DFT results

- hexagonal Al₃B₃N₃SbP₂ (P-62m): PET-OMAD-S (machine-learned potential) (remark: doubtful: it includes the strain energy of another functional's geometry) alloy formation enthalpy from the P-6m2 parent compounds AlBNP and AlBNSb -49.45 meV atom⁻¹
- hexagonal Al₃B₃N₃Sb₂P (P-62m): PET-OMAD-S (machine-learned potential) (remark: doubtful: it includes the strain energy of another functional's geometry) alloy formation enthalpy from the P-6m2 parent compounds AlBNP and AlBNSb -48.19 meV atom⁻¹